Relaxed structures from a DFT study of the reaction OH* + HCOOH → O2CH* + H2O (surface group's replacement) on hydroxylated anatase TiO2(001), with 4.7 terminal OH per nm²

They can include metastable forms and reference structures, such as a clean host or a free molecule. Learned potentials proposed many of the starting structures, and made any amorphous part.

A slab (CH12O79Ti36), relaxed in r2SCAN+rVV10 with the first 63 atoms held:
128
Lattice="11.3252 0 0 0 11.3252 0 0 0 27.5" pbc="T T F"
H 8.209 0.358 6
H 1.219 0.565 6.51
H 5.074 3.08 6.616
O 7.602 0.597 6.709
H 11.316 2.146 6.725
O 0.296 0.587 6.818
O 3.492 0.589 6.821
H 3.692 1.567 6.768
H 7.426 2.144 6.76
O 11.254 3.138 6.788
O 4.137 3.077 6.883
O 7.269 3.125 6.881
O 0.017 5.879 7.621
O 3.733 5.895 7.627
O 7.56 5.909 7.598
O 11.28 9.149 7.622
O 3.805 9.166 7.598
O 7.571 9.197 7.658
Ti 11.31 4.165 8.206
Ti 3.755 10.856 8.22
Ti 7.536 10.867 8.233
Ti 3.772 4.221 8.28
Ti 7.527 4.213 8.252
Ti 11.322 10.812 8.269
Ti -0.001 7.499 8.414
Ti 3.772 7.538 8.405
Ti 7.549 7.511 8.417
O 9.453 11.131 8.65
O 5.666 11.151 8.643
O 1.91 3.917 8.657
O 9.411 4.004 8.693
O 5.644 4.198 8.778
O 5.663 7.532 8.775
O 9.434 7.519 8.785
O 1.884 7.566 8.78
O 1.871 10.9 8.752
O 3.765 3.738 10.233
O 7.541 3.722 10.218
O 11.323 3.737 10.187
O 7.551 11.246 10.197
O 11.315 11.25 10.237
O 3.781 11.277 10.204
O 3.774 7.502 10.328
O 7.546 7.479 10.333
O 11.324 7.494 10.337
Ti 1.874 3.714 10.639
Ti 9.431 3.734 10.633
Ti 5.655 11.305 10.639
Ti 9.438 11.298 10.65
Ti 5.659 3.75 10.664
Ti 1.887 7.501 10.727
Ti 5.658 7.518 10.728
Ti 9.437 7.51 10.728
Ti 1.89 11.271 10.658
O 1.876 1.839 11.058
O 5.665 1.846 11.06
O 9.434 1.844 11.06
O 1.883 5.615 11.093
O 5.657 5.632 11.125
O 9.435 5.617 11.103
O 1.894 9.389 11.119
O 5.66 9.404 11.093
O 9.427 9.398 11.096
O 9.501 3.717 12.65
O 5.592 11.302 12.612
O 9.495 11.302 12.625
O 1.875 3.729 12.676
O 5.592 3.717 12.669
O 1.884 7.512 12.672
O 5.715 7.52 12.712
O 9.369 7.508 12.706
O 1.888 11.28 12.652
Ti 1.886 9.407 13.047
Ti 5.712 9.414 13.049
Ti 9.373 9.41 13.048
Ti 5.603 1.83 13.077
Ti 9.486 1.85 13.061
Ti 1.886 1.853 13.084
Ti 1.874 5.616 13.097
Ti 5.661 5.573 13.104
Ti 9.425 5.572 13.107
O 3.785 9.4 13.447
O 11.307 9.373 13.438
O 7.544 9.628 13.427
O 0.013 1.786 13.502
O 3.748 1.814 13.514
O 7.562 1.826 13.458
O 7.536 5.47 13.474
O 11.313 5.646 13.53
O 3.776 5.668 13.52
O 5.645 1.683 15.011
O 1.887 5.975 15.009
O 1.881 9.383 15.008
O 5.682 9.534 15.02
O 9.411 9.505 15.016
O 1.873 1.698 15.056
O 9.473 1.835 15.054
O 5.628 5.606 15.145
O 9.434 5.636 15.104
O 7.528 7.617 15.089
Ti 3.784 9.434 15.338
Ti 11.307 9.399 15.324
Ti 7.564 1.709 15.352
Ti 7.551 5.969 15.424
Ti 0.004 1.442 15.495
Ti 3.768 1.446 15.523
Ti 11.317 6.049 15.508
Ti 3.78 6.072 15.475
Ti 7.543 9.551 15.472
O 7.574 0.005 15.991
O 3.871 7.755 16.078
O 11.229 7.756 16.098
O 0.016 11.098 16.071
O 3.733 11.077 16.129
O 7.411 3.415 16.198
H 6.565 3.501 16.66
O 0.065 2.46 17.047
O 3.813 2.477 16.958
H 3.7 3.47 17.015
H 0.094 4.051 17.037
O 0.229 5.035 16.951
O 3.409 5.012 16.953
H 2.468 5.056 17.201
O 7.539 8.778 17.348
O 7.522 6.498 17.401
H 0.72 2.181 17.699
C 7.52 7.648 17.916
H 7.5 7.679 19.014

A slab (CH12O79Ti36), relaxed in r2SCAN+rVV10 with the first 63 atoms held:
128
Lattice="11.3252 0 0 0 11.3252 0 0 0 27.5" pbc="T T F"
H 8.209 0.358 6
H 1.219 0.565 6.51
H 5.074 3.08 6.616
O 7.602 0.597 6.709
H 11.316 2.146 6.725
O 0.296 0.587 6.818
O 3.492 0.589 6.821
H 3.692 1.567 6.768
H 7.426 2.144 6.76
O 11.254 3.138 6.788
O 4.137 3.077 6.883
O 7.269 3.125 6.881
O 0.017 5.879 7.621
O 3.733 5.895 7.627
O 7.56 5.909 7.598
O 11.28 9.149 7.622
O 3.805 9.166 7.598
O 7.571 9.197 7.658
Ti 11.31 4.165 8.206
Ti 3.755 10.856 8.22
Ti 7.536 10.867 8.233
Ti 3.772 4.221 8.28
Ti 7.527 4.213 8.252
Ti 11.322 10.812 8.269
Ti -0.001 7.499 8.414
Ti 3.772 7.538 8.405
Ti 7.549 7.511 8.417
O 9.453 11.131 8.65
O 5.666 11.151 8.643
O 1.91 3.917 8.657
O 9.411 4.004 8.693
O 5.644 4.198 8.778
O 5.663 7.532 8.775
O 9.434 7.519 8.785
O 1.884 7.566 8.78
O 1.871 10.9 8.752
O 3.765 3.738 10.233
O 7.541 3.722 10.218
O 11.323 3.737 10.187
O 7.551 11.246 10.197
O 11.315 11.25 10.237
O 3.781 11.277 10.204
O 3.774 7.502 10.328
O 7.546 7.479 10.333
O 11.324 7.494 10.337
Ti 1.874 3.714 10.639
Ti 9.431 3.734 10.633
Ti 5.655 11.305 10.639
Ti 9.438 11.298 10.65
Ti 5.659 3.75 10.664
Ti 1.887 7.501 10.727
Ti 5.658 7.518 10.728
Ti 9.437 7.51 10.728
Ti 1.89 11.271 10.658
O 1.876 1.839 11.058
O 5.665 1.846 11.06
O 9.434 1.844 11.06
O 1.883 5.615 11.093
O 5.657 5.632 11.125
O 9.435 5.617 11.103
O 1.894 9.389 11.119
O 5.66 9.404 11.093
O 9.427 9.398 11.096
O 5.592 11.301 12.612
O 9.497 11.301 12.624
O 1.876 3.729 12.675
O 5.592 3.717 12.67
O 9.501 3.717 12.65
O 1.885 7.512 12.672
O 5.716 7.521 12.711
O 9.369 7.509 12.707
O 1.889 11.28 12.653
Ti 1.889 9.408 13.047
Ti 5.713 9.412 13.05
Ti 9.374 9.411 13.048
Ti 5.604 1.827 13.077
Ti 1.888 1.854 13.085
Ti 9.487 1.851 13.061
Ti 1.874 5.616 13.098
Ti 5.661 5.57 13.103
Ti 9.426 5.574 13.108
O 3.786 9.4 13.447
O 11.308 9.372 13.438
O 7.546 9.631 13.429
O 0.014 1.787 13.503
O 3.748 1.814 13.514
O 7.562 1.827 13.457
O 7.536 5.471 13.474
O 11.313 5.647 13.531
O 3.777 5.668 13.521
O 5.646 1.67 15.009
O 1.888 5.974 15.01
O 1.882 9.382 15.007
O 5.683 9.535 15.021
O 9.412 9.504 15.017
O 1.874 1.704 15.058
O 9.473 1.829 15.052
O 5.628 5.605 15.148
O 9.434 5.639 15.103
O 7.524 7.617 15.088
Ti 3.786 9.433 15.339
Ti 11.309 9.397 15.323
Ti 7.564 1.705 15.352
Ti 7.548 5.971 15.423
Ti 0.005 1.442 15.496
Ti 3.768 1.445 15.523
Ti 11.317 6.049 15.508
Ti 3.781 6.072 15.477
Ti 7.546 9.553 15.472
O 7.574 0.003 15.997
O 3.871 7.755 16.08
O 11.23 7.756 16.099
O 0.019 11.098 16.069
O 3.73 11.076 16.13
O 7.408 3.403 16.203
H 6.565 3.491 16.669
O 0.227 5.033 16.949
O 3.826 2.478 16.956
H 3.707 3.47 17.014
H 0.09 4.049 17.04
O 3.411 5.011 16.954
O 0.048 2.456 17.05
H 2.471 5.053 17.203
O 7.549 8.777 17.348
O 7.533 6.498 17.4
H 0.664 2.158 17.73
C 7.532 7.648 17.916
H 7.513 7.679 19.014
